Calculated properties

DFT (r2SCAN) predicts that a single interstitial Y atom in a-Si2N2O (charge +1 e, most stable site in each amorphous cell, cell-averaged) (remark: a learned potential made the glass; the guest binds to a flaw of the glass in some cells) has a total magnetisation of 0.0 Bohr magnetons.

hybrid DFT (HSE06) gives near-interfacial O_i defect in an a-HfO2/a-InGaZn4O7 stack (0.1 Å from interface 2 in a-HfO2, bonded to 1 O for q = +2 and to 2 Hf + 1 In for q = -2) (remark: one site in one model; the defect moves or rebonds away from this site) a total spin magnetisation in charge state -2 of 0.00 Bohr magnetons, a d(O–Hf), shortest bond of the O atom, q = -2 of 2.016 Å and an IAO atomic charge of O for the defect in charge state -2 of -0.79 e.

hybrid DFT (HSE06) predicts that near-interfacial O_i defect in an a-Al2O3/a-In3GaZn2O8 stack (1.5 Å from interface 2 in a-Al2O3, bonded to 2 O for q = +2 and to 2 Al + 1 Ga for q = -2) (remark: one site in one model) has a total spin magnetisation in charge state +2 of 0.00 Bohr magnetons, a nearest-neighbor distance of the O atom, to O, charge state +2 of 1.416 Å and an IAO atomic charge of O for the defect in charge state +2 of 0.02 e.

hybrid DFT (HSE06) predicts that a •Al≡N3 dangling bond with the Al replaced by Si, near the interface of Si3N4 on polar-face Al0.25Ga0.75N (Al0.25Ga0.75N side of interface 1 with Si3N4 (Al0.25Ga0.75N(0001), metal polarity), distance 0.7 Å) (remark: one site in one model) has a total spin magnetisation in charge state +1 of 1 Bohr magnetons, a d(Si–N), shortest bond of the Si atom, q = +1 of 1.790 Å, an IAO atomic charge of Si for the defect in charge state +1 of 1.07 e and a peak single-atom spin from Hirshfeld population analysis, on Si, in the +1 charge state of 0.53 Bohr magnetons.

RPBE-D3(0) on r²SCAN+rVV10 geometries predicts that one HCl molecule on free-standing monolayer 1H-MoS2, vacancy of one Mo plus all six S neighbours (physically adsorbed) (remark: the molecule can also react with the sheet) has a total magnetization of 6 Bohr magnetons.

hybrid DFT (HSE06) gives a vacant oxygen site near the boundary between the Al2O3 overlayer and indium-terminated InP(001) (5.8 Å into the amorphous Al2O3 from interface 2, the lower cation-terminated (001) face of InP against Al2O3, at a site bonded to 3 Al) (remark: one site in one model) a total spin magnetisation in charge state 0 of 0.00 Bohr magnetons and a shortest Al···Al separation across the vacancy, charge state 0 of 2.70 Å.

RPBE-D3(0) on r²SCAN+rVV10 geometries predicts that one B atom on free-standing monolayer 1H-WS2 lacking two S atoms, one from each face and as near each other as possible (transition-state structure for through-plane transport) (remark: bonds of the sheet break open) has a total magnetization of 1 Bohr magnetons.

hybrid DFT (HSE06) gives a regular Hf atom (as a self-trapping site) near the interface of HfO2/SiO2 on Si(001) (0.7 Å into the amorphous SiO2 from interface 2, the first interface of SiO2 with HfO2, at a site bonded to 5 O) (remark: one site in one model) a total spin magnetisation in charge state 0 of 0.00 Bohr magnetons.